Simulation summary

Within PBEsol, TiRu2GeO8 [Immm] is found to have a net magnetic moment μ of 0.00 Bohr magnetons per atom.